Simulation summary

## Co1 Ni3 Ru4 in Imm2, No. 44
PET-OMat-S (machine-learned potential) results
bulk elastic modulus: 236 GPa

## La1 Sb1 Sc1 in I4/mmm, No. 139
PBEsol results
cell volume per atom: 27.6 Å³/atom

## Fe1 H1 O3 Sr2 in Immm, No. 71
SevenNet-l3i5 (machine-learned potential) results
lowest zone-center optical phonon frequency (negative if imaginary): 107.5 1/cm

## Bi2 Sn1 Ti6 in P-62m, No. 189
PET-OMat-S (machine-learned potential) results
cell volume per atom: 20.0 Å³/atom

## WPtGe in Pnma
r²SCAN results
remark: doubtful: the cell's symmetry or starting geometry may have kept it from a lower structure
cell volume per atom: 15.2 Å³/atom

## Cd5 Mg1 S3 Te3 in Cm, No. 8
mTASK results
electron effective mass: 0.21 m_0

## RhB2 in Pmmn
TPSS results
remark: doubtful: it includes the strain energy of another functional's geometry
heat of formation: -0.08 eV/atom

## La2 N1 O1 Pd4 Si4 in P4/mmm, No. 123
MACE-MPA-0 (machine-learned potential) results
heat of formation: -1.18 eV/atom